Calculated properties

Formula, Space group, Case, Method, Remark, Activation energy of diffusion at a fixed vacancy concentration [eV]
tetragonal TiAl3 (titanium trialuminide), I4/mmm, "vacancy-mediated migration of Be, substituting for Al, as a complex with a vacant Al site", PBEsol on r²SCAN geometries, the same calculation in r2SCAN missed its lab check, 1.03
tetragonal CNTi2, I41/amd, "vacancy-mediated migration of Zn, ordered-alloy cell, substitutional defect at Ti as a complex with a Ti monovacancy", optB86b-vdW on r²SCAN geometries, the same calculation in r2SCAN missed its lab check, 3.94
cubic AlIr, Pm-3m, "vacancy-mediated migration of Cr, substituting for Al, as a complex with a vacant Al site", r2SCAN, this method missed its lab check; the ideal crystal is unstable in this method, 3.56
cubic RhAl (rhodium aluminide), Pm-3m, "vacancy-mediated migration of Ti, substituting for Al, as a complex with a vacant Al site", PBEsol on r²SCAN geometries, the same calculation in r2SCAN missed its lab check, 2.69
cubic HfC (hafnium carbide), Fm-3m, "vacancy-mediated migration of Mo, substituting for Hf, as a complex with a vacant Hf site", RPBE on r²SCAN geometries, the same calculation in r2SCAN missed its lab check; a lower path may be missing, 4.65
hexagonal NbN (niobium nitride), P-6m2, "vacancy-mediated migration of Ni, substituting for Nb, as a complex with a vacant Nb site", RPBE on r²SCAN geometries, the same calculation in r2SCAN missed its lab check, 1.99
hexagonal MoC (molybdenum monocarbide), P-6m2, "vacancy-mediated migration of Bi, substituting for Mo, as a complex with a vacant Mo site", r2SCAN, this method missed its lab check, 2.23
trigonal Ta2C (tantalum hemicarbide), P-3m1, "vacancy-mediated migration of Au, substituting for Ta, as a complex with a vacant Ta site", optB86b-vdW on r²SCAN geometries, the same calculation in r2SCAN missed its lab check, 1.92
cubic NbC (niobium carbide), Fm-3m, "vacancy-mediated migration of Bi, substituting for C, as a complex with a vacant C site", optB86b-vdW on r²SCAN geometries, the same calculation in r2SCAN missed its lab check, 3.41
tetragonal Al3Ru2, I4/mmm, "vacancy-mediated migration of Mn, substituting for Al, as a complex with a vacant Al site", optB86b-vdW on r²SCAN geometries, the same calculation in r2SCAN missed its lab check; an upper bound, 0.80
hexagonal TaB2 (tantalum diboride), P6/mmm, "vacancy-mediated migration of Zr, substituting for Ta, as a complex with a vacant Ta site", r2SCAN, this method missed its lab check; the ideal crystal is unstable in this method, 6.31
cubic AlOs, Pm-3m, "vacancy-mediated migration of Hf, starting from Hf_Os + V_Os, lowest-energy pair with Hf moved to the Al site", r2SCAN, this method missed its lab check; an upper bound, 2.79